Simulation summary

K₄V₂O₇ (C2/m) | DFT-HSE06 | computed bandgap energy 5.1 eV
ZrTiAsTe (P3m1) | DFT-r2SCAN | computed bandgap energy 0.0 eV
Cd₂As₃I (C2/c) | DFT-HSE06 | computed bandgap energy 1.4 eV
TlV(SO₄)₂ (C2/m) | r2SCAN+U | computed bandgap energy 1.6 eV
Y₄Si₂Te₉ (C2/m) | DFT-HSE06 | computed bandgap energy 1.3 eV
CsLaS2 (P63/mmc) | DFT-HSE06 | computed bandgap energy 3.4 eV
LuHfHO₃ (P1̄) | DFT-r2SCAN | computed bandgap energy 4.1 eV
half-Heusler LiMgBi (F4̄3m) | DFT-HSE06 | computed bandgap energy 1.1 eV; vs observed: band gap = 0.4 eV (antifluorite type)
NdRhIn₅ (P4/mmm) | DFT-r2SCAN (remark: 4f levels left out) | computed bandgap energy 0.0 eV
CsCd₄As₃ (P4/mmm) | DFT-HSE06 | computed bandgap energy 0.8 eV
AgPbSF (P6₃mc) | r2SCAN+rVV10 | computed bandgap energy 1.1 eV
HfZrO₂S₂ (R3̄m) | DFT-HSE06 | computed bandgap energy 2.0 eV
Cd₂(OH)₃F (Imm2) | DFT-HSE06 | computed bandgap energy 3.5 eV
RbSbS2 (C2/c) | DFT-HSE06 | computed bandgap energy 2.5 eV
ZnMnPN3 (P21) | r2SCAN+rVV10 | computed bandgap energy 2.4 eV
NiV2S4 (Fd-3m) | DFT-PBEsol | computed bandgap energy 0.0 eV
NaLiTe (P6̄2m) | DD-RSH-CAM with spin-orbit coupling | computed bandgap energy 3.7 eV
BeP₂O₆ (P6₂22) | r2SCAN+rVV10 | computed bandgap energy 7.1 eV
CuAlPN₃ (C222₁) | r2SCANh | computed bandgap energy 2.8 eV
RbNaIn₂O₄ (P2/m) | DFT-HSE06 | computed bandgap energy 3.2 eV
ScZr3S6 (C2/m) | DFT-r2SCAN | computed bandgap energy 0.0 eV
CsSrF3 (Pm-3m) | r2SCAN0 | computed bandgap energy 9.7 eV
Pt₂ZrGa (P6₃/mmc) | DFT-PBE | computed bandgap energy 0.0 eV
Li₃NiH₆ (Fm3̄m) | DFT-r2SCAN | computed bandgap energy 0.0 eV